Simulation summary

GeNb7 [#139], [110] axis strained uniaxially by -1.5%; r²SCAN; mean strain normal to the load axis: 0.624 %